First-principles data

| formula | symmetry | functional | imaginary part of the dielectric constant due to interband transitions at 0.5 eV | imaginary part of the dielectric constant due to interband transitions at 0.75 eV | imaginary part of the dielectric constant due to interband transitions at 1 eV | imaginary part of the dielectric constant due to interband transitions at 1.25 eV | imaginary part of the dielectric constant due to interband transitions at 1.5 eV | imaginary part of the dielectric constant due to interband transitions at 2 eV |
|---|---|---|---|---|---|---|---|---|
| cubic SrZn13 | #226 | r2SCAN meta-GGA | 42 | 46 | 56 | 69 | 52 | 43 |
| orthorhombic Sr2Pt3Al5 | #72 | r2SCAN meta-GGA | 80 | 53 | 35 | 31 | 23 | 14 |